DFT results

fluorite AmO₂, +0.75% biaxial strain in the (001) plane
functional: HSE06
remark: doubtful
calculated band-gap energy: 0.60 eV

V₅Se₂S₂ (No. 12), +1.2% biaxial strain in the (001) plane
functional: HSE12s
calculated band-gap energy: 0.00 eV

ramsdellite-type TiO₂, +1% biaxial strain in the (100) plane
functional: HSE06
calculated band-gap energy: 4.09 eV
observed: unstrained TiO2 (phase not stated): band gap 3.2 eV (pure)

SeO₃ (No. 63), at 2 GPa
functional: HSE06+D3
calculated band-gap energy: 4.00 eV

Pt5Ag3 (Amm2), +1% biaxial strain in the (001) plane
functional: rev-vdW-DF2
calculated band-gap energy: 0.00 eV

Cu₃AgIn₅ (No. 119)
functional: LDA
calculated band-gap energy: 0.00 eV

FeGaO₄ (No. 14)
functional: HSE06
remark: not the ground state; doubtful: the gap is so narrow that the bands may be crossed or inverted
calculated band-gap energy: 0.14 eV

YAl₂Ga₆ (No. 191)
functional: PBEsol+SOC
calculated band-gap energy: 0.00 eV

Hf2Co6B (Fm-3m), +1.5% biaxial strain in the (001) plane
functional: PBEsol
calculated band-gap energy: 0.00 eV

CaLa₂TiO₆ (No. 148), on the lattice of CaLa2ZrO6
functional: PBEsol
calculated band-gap energy: 3.00 eV

Ti₃Sn (No. 194), on the lattice of Hf3Sn
functional: PBEsol
calculated band-gap energy: 0.00 eV

Mg₃V₂O₈ (No. 166)
functional: HSE06
calculated band-gap energy: 4.74 eV
observed: Mg3V2O8 (Cmce): optical gap 3.85 eV (fundamental absorption boundary, optical absorption)

Sn₂H₆Cl₅SeTa (No. 36)
functional: r2SCAN+D3(BJ)+SOC
calculated band-gap energy: 2.63 eV

Mo2TiS2Se4 (P-3m1)
functional: HSE06
calculated band-gap energy: 0.00 eV

ordered Cd₀.₈Hg₀.₂S (No. 166)
functional: HSE06
calculated band-gap energy: 0.58 eV

corundum-type Mg4Ta2O9 (P-3c1), +3% biaxial strain in the (11-20) plane, other dimensions held
functional: r2SCAN0
calculated band-gap energy: 6.98 eV